Task: estimate the DFT (r2SCAN) result for an O atom (of a hydroxyl; neighbours In at 2.07 Å (which has 6 O), In at 2.11 Å (6 O); H at 0.977 Å; 0.98 Å from the defect) at an O vacancy holding two H (charge +2; as one H on metal and a hydroxyl; the missing O was bonded to 2 Ga and 2 Zn; nearest metals Ga at 1.8 Å, Ga at 1.9 Å, Zn at 2.6 Å, Zn at 3.4 Å and Zn at 3.6 Å) in amorphous InGaZnO₄ with a low mass density of 5.24 g cm⁻³ (remark: not checked against measurements; a learned potential made the glass; includes a lasting rearrangement of the glass; without the cell's charged background, about 0.2 eV higher per unit of positive charge; with the core hole its sign may differ).
Answer: initial-state O 1s core-level binding energy shift relative to the O average in the defect-free film 0.26 eV and O 1s binding energy shift in the initial-state approximation, relative to the same atom without the defect 0.63 eV

Task: estimate the rev-vdW-DF2 result for the surface reaction CF₃C(O)O_ads → CF₃CO_ads + O_ads on single-crystal Rh(211).
Answer: r(C···O) of the scissile bond in the transition structure 1.77 Å, rigid-slab imaginary frequency at the first-order saddle point, given as a positive number 340 cm-1, net charge on the adsorbate at the saddle point (Bader partitioning) -1.06 e and zero-point energy correction to the forward activation energy -0.08 eV

Q: What does optB88-vdW//rev-vdW-DF2 give for AlCl on Co(0001) (remark: the same calculation in rev-vdW-DF2 missed its lab check on binding energies)?
A: The ΔG_ads (harmonic approximation, 200 °C, 10 Pa) is -1.47 eV, the ΔG_ads (harmonic approximation, 300 °C, 10 Pa) is -1.24 eV and the ΔG_ads (harmonic approximation, 400 °C, 10 Pa) is -1.02 eV.

Task: estimate the PBE0-D3(BJ)//ωB97X-D3(BJ) result for the EI fragmentation Ga(SiH₃)₂ + e⁻ → [SiH₃]⁺ + Ga(SiH₃) + 2e⁻ (gas phase) (remark: not checked against measurements).
Answer: 0 K thermochemical threshold energy 9.74 eV

Task: estimate the RPBE//r2SCAN+rVV10 result for the etch step (*Si)(*SiH)2SiF + HCl(g) → (*Si)(*SiH)SiClF + *SiH2 (HCl breaking the Si-Si chain bond) on H-Si(110) surface with each top Si atom singly terminated (1.25 nm² surface cell) (remark: r2SCAN+rVV10 missed its lab check on barriers).
Answer: intrinsic activation barrier (referenced to the adsorbed reactants) 1.86 eV, transition-state energy minus the sum of the isolated reactant energies 1.84 eV and reverse activation barrier 1.05 eV

Task: estimate the CCSD(T)//PBE0-D3(BJ) result for the gas-phase reaction [AlMe2(SH)]2 → 2 AlMe2(SH) (remark: not checked against measurements).
Answer: ΔH_diss at 298 K 153.9 kJ mol⁻¹

Q: What does ωB97X-D3(BJ) give for gaseous InF(NH2)⁺ (singlet, cation of: amidofluoroindium)?
A: The Hirshfeld charge on In is 1.20 e, the Hirshfeld charge on F is -0.23 e and the stockholder (Hirshfeld) charge on the amido ligand is 0.04 e.

Q: What does RPA@PBEsol//r2SCAN+rVV10 give for NH₃(ads) on bare α-phase Al₂O₃(0001) (0.73 intact molecules per nm²)?
A: The adsorption energy (negative if bound) is -1.71 eV.

Q: What does LAK on r2SCAN geometries give for an O atom (bonded to 1 In, 1 Ga and 1 Zn; to 1 In, 1 Ga and 2 Zn without the defect; 2.54 Å from the defect) at an O vacancy (charge 0; the missing O was bonded to 1 In, 1 Ga and 2 Zn; nearest metals Ga at 1.4 Å, Zn at 1.4 Å, In at 2.5 Å, Zn at 2.7 Å and Zn at 3.4 Å) in amorphous In-Ga-Zn-O (In:Ga:Zn = 1:3:2) (remark: such values missed their lab check; a learned potential made the glass)?
A: The ¹⁷O quadrupolar coupling constant C_Q is 3.44 MHz.

Q: What does r2SCAN-D4//PBE0-D3(BJ) give for the gas-phase reaction [InH2(SMe)]2 → 2 InH2(SMe) (remark: not checked against measurements)?
A: The ΔH_diss at 298 K is 161.7 kJ mol⁻¹.

Q: What does r2SCAN+rVV10 give for the etch step (*Ge)2(*GeH)GeF + HF(g) → (*Ge)2GeF2 + *GeH2 (HF breaking the Ge-Ge dimer bond) on Ge(100)-(2×1), with one H on each dimer atom (1.28 nm² cell)?
A: The difference in outward supercell dipole between the transition state and the starting surface (TS minus surface) is 0.05 e Å, the Hirshfeld partial charge on the reacting fluorine in the transition state is -0.13 e, the Hirshfeld partial charge on the reacting hydrogen in the transition state is 0.10 e and the outward dipole moment of the cell with the products adsorbed, relative to the unreacted surface is -0.03 e Å.

Q: What does scalar-relativistic r2SCAN give for an isolated system of one neutral zinc atom and one neutral hafnium atom (lowest-lying state found, unrestricted orbitals)?
A: The expectation value of S² at a separation of 0.8 Å is 6.02, the expectation value of S² at a separation of 0.9 Å is 6.03, the expectation value of S² at a separation of 1 Å is 6.03, the expectation value of S² at a separation of 1.1 Å is 6.04, the expectation value of S² at a separation of 1.2 Å is 6.01 and the expectation value of S² at a separation of 1.3 Å is 6.01.

Task: estimate the TASK on r2SCAN geometries result for diamond-structure Ge (Fd-3m) in which In replaces 0.463% of the atoms (N_In = 2.0×10²⁰ cm⁻³) (periodically repeated neutral dopants, lattice constants fixed at the undoped r2SCAN values, no SOC, L-point conduction band edge) (remark: not checked against measurements).
Answer: Fermi energy measured down from the top of the valence band in the dopant-free host with as many holes and a uniform neutralizing background 0.169 eV

Task: estimate the rev-vdW-DF2 result for F/CoSi(100) adlayer system with atomic F on the mixed Co/Si termination (surface cell area 1.17 nm²) (remark: not checked against measurements).
Answer: mean formation energy per adsorbate at 0.9 per nm², against F₂(g) -3.84 eV, mean formation energy per adsorbate at 2.6 per nm², against F₂(g) -3.84 eV and mean formation energy per adsorbate at 5.1 per nm², against F₂(g) -3.79 eV

Task: estimate the PBE0-D3(BJ) on r2SCAN+rVV10 geometries result for the reaction Si-CH3 + H2 → Si-H + CH4 of one molecule with one Si-CH3 bond in hydrogenated amorphous silicon carbide (SiC:H) with 42% H (modelled as Si40C44H60) (at one 1.86 Å bond picked as typical, with the attacked Si bonded to 4 C, and the leaving C to 3 H and 1 Si at angles of 107°, 113° and 114° to the bond) (remark: the glass is a bond-switching model).
Answer: calculated zone-centre energy gap of the cell prior to the molecule's arrival 4.35 eV, calculated E_g(Γ) of the cell in the reactant complex 4.35 eV, calculated HOMO–LUMO gap of the transition-state cell at Γ 4.29 eV and calculated Γ-point band gap of the product supercell 4.35 eV

Q: What does transition-state theory on r2SCAN+rVV10 give for the reaction N-H* + HfCl4 → N-HfCl3* + HCl on AlN(0001), with NH2 on three in four of the top Al atoms and NH3 on the rest (1.00 nm² cell, gas at 10 Pa) (remark: not checked against measurements; the polar slab has an unscreened field)?
A: The E_a for desorption of the gaseous product (Arrhenius, 250 °C) is 0.37 eV, the log10(A_des / s⁻¹) for the gaseous product at 250 °C is 14.8 and the log10(k_des/s⁻¹) of the gaseous product at 250 °C is 11.3.

Q: What does optB86b-vdW on r2SCAN geometries give for vacancy-assisted sodium migration in tantalum disilicide (space group P6₂22) (substitutional on the Si site, paired with V_Si) (remark: the same calculation in r2SCAN missed its lab check)?
A: The activation energy of diffusion at a fixed vacancy concentration is 0.83 eV.

Task: estimate the DFT (PBEsol) result for wurtzite GaN with Mg on 4.17% of the cation sites and Si on 4.17% of the cation sites (stress-free, one quasi-random Ga44Mg2Si2N48 cell, single domain) (remark: the same calculation in r2SCAN+rVV10 missed its lab check).
Answer: piezoelectric modulus d33 2.8 pm/V, piezoelectric modulus d31 -1.5 pm/V, piezoelectric modulus d15 -3.3 pm/V and d33,f of a substrate-clamped film along the c axis 2.09 pm/V

Task: estimate the DFT (r2SCAN) result for InLi₂Rh (space group F4̄3m) (at the r2SCAN equilibrium geometry).
Answer: G/A (ballistic) across (001) 0.726 ×10¹⁵ S/m², G/A (ballistic) across (110) 0.683 ×10¹⁵ S/m² and G/A (ballistic) across (111) 0.687 ×10¹⁵ S/m²

Task: estimate the ωB97X-D3(BJ) result for gaseous Ru(CO)4(PMe3)⁻ (doublet, anion of: tetracarbonyl(trimethylphosphine)ruthenium) (remark: the ion is at best metastable).
Answer: highest Hirshfeld spin density on any one CO ligand 0.68 and Hirshfeld spin population of coordinated trimethylphosphine 0.02

Task: estimate the r2SCAN+rVV10 result for one Zn atom on free-standing monolayer 1H-WS2 with a vacancy of one W and all its six S neighbours (where it lands).
Answer: Bader charge on the Zn atom 0.05 e, Hirshfeld moment on Zn 0.03 Bohr magnetons, net spin magnetization 2 Bohr magnetons and minimum Zn–W distance 2.99 Å

Task: estimate the r2SCAN+rVV10 result for the reaction O-Sn(NMe2)3* + H2O → O-Sn(NMe2)2(OH)* + HNMe2 (co-reactant's ligand exchange; following O-H* + Sn(NMe2)4 → O-Sn(NMe2)3* + HNMe2; the grafted Sn is bonded to one O of the surface) on α-cristobalite SiO₂(101) terminated by 4.9 non-geminal single silanol groups per nm² (1.63 nm² surface cell).
Answer: net Bader charge of the reacting Sn atom at the saddle point 2.25 e and net Bader charge of the reacting N atom at the saddle point -1.21 e

Task: estimate the DFT (r2SCAN) result for Cl on O's site in a stack of amorphous HfO2 between TaN(001) electrodes (2.0 Å from the electrode's outer plane at interface 1, at a site bonded to 3 Hf + 1 Ta, 8.0×10¹³ per cm²) (remark: one site in one model; only its sign was checked against measurements).
Answer: ΔΦ_e, positive for increasing effective work function -0.22 eV

Q: What does r2SCAN+rVV10 give for Al(110) slab, initially bare, with H surface coverage of 17.8 atoms per square nanometre (0.90 nm² surface cell) (remark: a rebuilt layer, which a real surface needn't reach; this method missed its lab check on level shifts)?
A: The electronic work function is 4.02 eV and the work-function difference, modified minus unmodified surface is -0.16 eV.